Computed values

compound & space group & system & theory & remark & result \\
\hline
monoclinic HgAg$_2$GeTe$_2$Se$_2$ & C2 & interstitial Zn atom & a hydrogen-like model (on r2SCAN+rVV10's band mass) & a hydrogen-like estimate & donor CTL below the CB minimum 0.01 eV; deepest defect energy level (above the VBM or below the CBM, whichever is closer) 0.03 eV \\
orthorhombic SnNiLiO$_4$ & Imma & (101) surface & r²SCAN & may be polar & surface energy γ 1.1 J/m² \\
orthorhombic Al$_2$Mg$_5$Sr & Immm & - & r²SCAN & - & average energy of a set of vacancies 0.96 eV \\
Ca2TiN2 & P-3m1 & - & r2SCAN+rVV10 & - & shear modulus of elasticity 30 GPa; modulus of elasticity in tension 81 GPa \\
orthorhombic Al$_5$Pt$_2$Ba & Immm & (013) surface & r²SCAN & - & surface energy γ 1.2 J/m² \\
hexagonal Hf$_2$BBi & P6$_3$/mmc & (0001) surface & r²SCAN & - & surface energy γ 1.3 J/m² \\
triclinic Sn$_4$NiZn$_3$P$_{16}$O$_{48}$ & P1 & - & r²SCAN & - & B$_0$ 31 GPa \\
tetragonal TiHfSb & I4/mmm & - & r²SCAN & - & magnetic moment per atom 0.0 μB per atom \\
orthorhombic BiAuNa$_2$ & Cmcm & - & r²SCAN & - & cell volume per atom 27 Å^3/atom \\
hexagonal SnNaN & P6$_3$mc & - & r2SCAN+rVV10 & - & shear modulus of elasticity 38 GPa; modulus of elasticity in tension 96 GPa \\
orthorhombic PtLa$_4$O$_8$ & Cmmm & - & r2SCAN+U+rVV10 & - & magnetic moment per atom 0.0 μB per atom \\
monoclinic SbS$_2$ & C2/m & - & r2SCAN+rVV10 & - & B$_0$ 32 GPa \\
tetragonal Ga$_2$GeS & I-42d & - & HSE06 & - & calculated minimum vertical gap between the valence and conduction bands 1.57 eV; bandgap calculated with spin–orbit coupling (SOC) 1.54 eV \\
orthorhombic AlPt$_3$Fe$_2$ & Cmmm & - & r²SCAN & - & density 14.26 g/cc; formation energy ΔE$_{cp}$ relative to the most competing phases 15 meV atom⁻¹; E$_{coh}$ 5.58 eV per atom; total DOS at the Fermi energy 0.41 per eV per atom \\
monoclinic PbRbAsO$_4$ & P2$_1$/m & - & r²SCAN & - & density 5.25 g/cc; formation energy ΔE$_{cp}$ relative to the most competing phases -2 meV atom⁻¹; E$_{coh}$ 4.16 eV per atom \\
ZrCu2Zn & Fm-3m & (331) surface & r²SCAN & - & workfunction 4.3 eV \\
rhombohedral InBi$_2$Te$_4$ & R-3m & (0001) surface & RPBE & - & adsorption energy of CO calculated with the RPBE functional -0.01 eV \\
orthorhombic MgY$_4$S$_2$ & Cmcm & - & PBEsol & - & B$_0$ 68 GPa \\
double perovskite MoFeCa$_2$O$_6$ & - & - & r²SCAN & - & calculated E$_g$ 0.0 eV \\
rhombohedral Nb$_7$TaLi$_8$O$_{24}$ & R3 & Bi atom occupying a Nb lattice site & r2SCAN, against HSE06's band edges & - & donor CTL below the CB minimum 4.25 eV; acceptor ionization energy 2.82 eV; deepest defect energy level (above the VBM or below the CBM, whichever is closer) 2.21 eV; defect luminescence band maximum 1.93 eV; classical energy barrier to non-radiative capture at the defect 1.24 eV \\
rhombohedral Zn$_7$PtO$_{16}$ & R-3 & - & r²SCAN & - & magnetic moment per atom 0.0 μB per atom \\
monoclinic Bi$_4$B$_6$O$_{15}$ & C2/c & - & r²SCAN & - & formation enthalpy -2.1 eV per atom \\
Ni7Rh3 & C2/m & - & r²SCAN & - & crystal elongation from the Wulff construction 1.008; equilibrium crystal shape (ECS) flatness 1; weighted surface energy γ̄ (Wulff shape) 2.11 J/m²; formation energy of a 5-nanometer particle 0.216 eV per atom; sphericity of the Wulff shape 0.92 \\
orthorhombic GaPd$_2$Sm & Pnma & (101) surface & RPBE & - & DFT (RPBE) adsorption energy for H* -0.39 eV \\